First-principles data

HSE06 predicts that a pair made of substitutional germanium and a nitrogen interstitial in Si (charge 0, spin 1/2, about Cs symmetry, nucleus: Si with 1 N at 1.73 Å and 3 Si at 2.29 to 2.66 Å, with the most spin) (remark: the isotropic part lacks core polarization) has a principal ²⁹Si hyperfine value (smallest in size) of -120 MHz, a principal ²⁹Si hyperfine value (middle in size) of -121 MHz and a principal ²⁹Si hyperfine value (largest in size) of -269 MHz.

HSE06 predicts that a silicon antisite on the nitrogen site in β-Si₃N₄ (No. 176) (charge +2, spin 1/2, on the N site with 3 Si at a mean 1.73 Å, about C1 symmetry, nucleus: Si with 3 N at 1.70 to 1.72 Å and 1 Si at 2.22 Å, 2.22 Å from the atom with the most spin) (remark: the isotropic part lacks core polarization) has a principal ²⁹Si hyperfine value (smallest in size) of -14.3 MHz, a principal ²⁹Si hyperfine value (middle in size) of -14.9 MHz and a principal ²⁹Si hyperfine value (largest in size) of -30.1 MHz.

HSE06 gives copper replacing silicon in 4H-SiC (No. 186) (4H polytype, charge -1, spin 1, on the hexagonal site of Si, about C3v symmetry, nucleus: Si with 4 C at 1.82 to 1.90 Å, 3.04 Å from the atom with the most spin, mean of 3 alike) (remark: not fully relaxed; the isotropic part lacks core polarization) a principal ²⁹Si hyperfine value (smallest in size) of -3.48 MHz, a principal ²⁹Si hyperfine value (middle in size) of -3.84 MHz and a principal ²⁹Si hyperfine value (largest in size) of -6.05 MHz.

HSE06 predicts that a pair made of a fluorine interstitial and a hydrogen interstitial in quartz (SiO₂) (No. 154) (charge +1, spin 1/2, about C1 symmetry, nucleus: Si with 4 O at 1.60 to 1.81 Å and 1 F at 1.63 Å, 1.81 Å from the atom with the most spin) (remark: HSE06, which gave the structure, may spread the hole too far; the isotropic part lacks core polarization) has a principal ²⁹Si hyperfine value (smallest in size) of 19.5 MHz, a principal ²⁹Si hyperfine value (middle in size) of 22.4 MHz and a principal ²⁹Si hyperfine value (largest in size) of 22.6 MHz.

HSE06 predicts that a pair made of a vacant oxygen site and a hydrogen interstitial in sinoite (Si₂N₂O) (charge -2, spin 1/2, about C1 symmetry, nucleus: Si with 1 O at 1.64 Å and 3 N at 1.70 to 1.74 Å, 4.66 Å from the atom with the most spin) (remark: the isotropic part lacks core polarization) has a principal ²⁹Si hyperfine value (smallest in size) of -24.5 MHz, a principal ²⁹Si hyperfine value (middle in size) of -24.8 MHz and a principal ²⁹Si hyperfine value (largest in size) of -30.0 MHz.